compound; space group; system; functional; remark; result
Ga3AlP4; P-43m; W on Al's site, an ordered alloy; HSE06; -; "distance between W and its nearest neighbor P in the -1 charge state 2.34 Å; displacement of W from the lattice site in charge state -1 0.01 Å"
solid W(iPr-amd)(C3H7N)Cl3 (C3H7N has SMILES CC(C)[N-2]); -; molecular crystal, space group P21/c, 8 formula units per primitive cell, an ordered model of a disordered crystal; r2SCAN+rVV10//rev-vdW-DF2; the same calculation in rev-vdW-DF2 missed its lab check on differences between like compounds; "electronic sublimation energy (no vibrational corrections) 129.7 kJ/mol; Δ_subH at 298 K (approximated by static Δ_subE − 2RT) 124.7 kJ/mol"
gas-phase dissociation MoEtCl4 → MoCl4 + C2H5; -; -; CCSD(T)//ωB97X-D3(BJ); "not checked against measurements; some of this molecule's thresholds have a large triples correction"; BDE at 0 K 1.07 eV
antiferrodistortive SrTiO3; -; Os at the Ti position, charge 0, spin 1, about C1 symmetry, nucleus: O with 1 Os at 1.94 Å, 1 Ti at 2.00 Å and 3 Sr at 2.68 to 2.78 Å, 1.94 Å from the atom with the most spin; HSE06; some of the distortion may be the host's own; "¹⁷O A-tensor eigenvalue of smallest magnitude 8.66 MHz; intermediate-magnitude principal value of the ¹⁷O hyperfine tensor -9.36 MHz; ¹⁷O principal hyperfine coupling constant (largest in magnitude) -10.3 MHz; core spin-polarisation contribution to A_iso(¹⁷O) 9.13 MHz"
a-In–Ga–Zn–O with cation ratio In:Ga:Zn = 1:4:1; -; "Zn atom (with a share of the trapped electrons; neighbours O at 1.96, 1.99 and 2.04 Å; nearest metal Ga at 2.39 Å; 4.61 Å from the defect) at an O vacancy holding one H (charge -1; as H on metal; the missing O was bonded to 1 In, 1 Ga and 2 Zn; nearest metals Zn at 1.9 Å, Zn at 2.0 Å, Ga at 2.2 Å, In at 2.2 Å and Ga at 3.4 Å)"; r2SCAN; "not checked against measurements; a learned potential made the glass; metals trap two of the electrons, and in HSE06 such forms are almost never as stable as charge +1; includes a lasting rearrangement of the glass; without the cell's charged background, about 0.2 eV higher per unit of positive charge; with the core hole its sign may differ"; "ΔE_B(Zn 1s, initial state) with respect to the pristine-film Zn average 0.60 eV; change in the atom's initial-state Zn 1s binding energy on introducing the defect 0.37 eV"
Mo; Im-3m; interstitial carbon paired with off-centre substitutional fluorine on the molybdenum site, 108-site supercell, C–F distance 2.32 Å, no shared host neighbors, C coordinated by 5 Mo and F by 3 Mo; r2SCAN; -; F off-site displacement 1.28 Å
bare (100) face of Al; -; one impact of a neutral 25 eV Ar atom, impact along the surface normal, target point offset 0.1 Å from the highest Al, initial lateral distances 0.10 Å to top Al and 1.90 Å to subsurface Al (2.1 Å deep), substrate temperature 0 K, depths referenced to the highest host atom, positive inward; r2SCAN molecular dynamics; one trajectory, not a mean; "E_k(slab) after 1.2 fs 0.00 eV; E_k(slab) after 7.1 fs 0.00 eV; E_k(slab) after 13 fs 0.00 eV; E_k(slab) after 19.1 fs 0.07 eV; E_k(slab) after 26 fs 5.34 eV; E_k(slab) after 27.5 fs 9.21 eV"
NiSi; Pnma; C_Ni–O_Ni defect pair, with both C and O off-center,, MnP prototype, 96 sites in the supercell, d = 2.54 Å, site distance 2.65 Å, common host neighbours: 1, 4 Si around C, 3 Si around O; r2SCAN; -; "excess relaxation volume of the pair over the two separated defects combined 0.5 Å3; largest displacement among the host lattice atoms 1.14 Å; q_Bader(C) -2.70 e; minimum C-Si distance 1.85 Å; C off-site displacement 0.96 Å; q_Bader(O) -1.70 e"
Ge-I; -; S-vacancy complex, at the measured lattice, charge 0, atom: S with 3 Ge at 2.42 Å, part of the defect; r2SCAN ΔSCF; "such values missed their lab check, which had only other elements; the ground state's spin is unsure; one k-point can split like atoms by about 0.3 eV"; "S 2p binding energy minus that of sulfur substituting for germanium in charge state 0 0.33 eV; initial-state contribution to the S 2p core-level shift relative to substitutional S on the Ge site in charge state 0 0.26 eV; final-state component of the S 2p CLS (vs. S_Ge with q = 0) 0.07 eV"
amorphous oxide of Ga and Zn in the atomic ratio 1:1; -; "O atom (bonded to 4 Zn; 3.72 Å from the defect) at interstitial H (charge +1; as a hydroxyl; nearest metals Zn at 2.4 Å, Zn at 2.5 Å, Zn at 2.5 Å, Ga at 3.0 Å and Zn at 3.0 Å)"; LAK on r2SCAN geometries; "such values missed their lab check; a learned potential made the glass"; ¹⁷O C_Q 1.44 MHz
amorphous In-Zn oxide (In:Zn = 2:1); -; "O atom (bonded to 3 In; 3.77 Å from the defect) at an O vacancy (charge +2; the missing O was bonded to 3 In; nearest metals In at 1.9 Å, In at 2.2 Å, In at 2.5 Å, In at 3.0 Å and In at 3.2 Å)"; r2SCAN; "not checked against measurements; a learned potential made the glass; without the cell's charged background, about 0.2 eV higher per unit of positive charge; with the core hole its sign may differ"; "ΔE_B(O 1s, initial state) with respect to the pristine-film O average -0.02 eV; change in the atom's initial-state O 1s binding energy on introducing the defect -0.15 eV"
the Σ57 (445)[1-10] symmetric tilt grain boundary in bcc W; -; -; r2SCAN + Landauer transport; "this method missed its lab check; may not be converged"; "RA 1.40 fΩ m²; electron reflection coefficient R (mean) 54.2 %; conductance per area from the Landauer formula 0.3863 ×10¹⁵ S/m²"
polar o-Hf0.5Zr0.5O2 with 6.25% of the cations replaced by Ca and 3.12% of the O sites left vacant as compensation; -; Hf15Zr15Ca2O62 SQS supercell, one configuration, matched to the polar phase's (111) plane at +2% biaxial strain, own lowest-energy orientation; PBEsol; not checked against measurements; "shortest pseudocubic lattice parameter 5.083 Å; intermediate-length cell edge in the pseudocubic setting 5.127 Å; longest pseudocubic lattice parameter 5.279 Å"
LiF(100); -; ligand transfer F* + Zn(C2H5)2 → C2H5* + ZnF(C2H5), which hands C2H5 to a top Li atom (originally bonded to 5 F), surface unit cell of 1.18 nm²; HSE06-D3(BJ)//r2SCAN+rVV10; not checked against measurements; "E_ads before reaction (negative = bound) -0.72 eV; energy of reaction between the separated reactants and the separated products 2.41 eV"
monoclinic HfO2; -; defect pair of Si at the Hf position and Cu in an interstitial position, charge 0, spin 1/2, about C1 symmetry, nucleus: O with 1 Cu at 2.02 Å and 3 Hf at 2.13 to 2.22 Å, 2.02 Å from the atom with the most spin; r2SCAN on HSE06 geometries; -; "¹⁷O quadrupole coupling constant -1.38 MHz; net unpaired spin inside the atomic Voronoi polyhedron 0.056 electrons"
excess Bi atom in non-crystalline W64B20N16; -; starting positions at the largest voids, after relaxation, mean over sites; PBEsol on r2SCAN geometries; "the same calculation in r2SCAN missed its lab check; a learned potential made the glass; single hops understate the barrier to diffusion"; "single-hop diffusion barrier, easiest hop 4.03 eV; saddle-point solution energy of the lowest-barrier hop vs. bulk Bi 6.80 eV"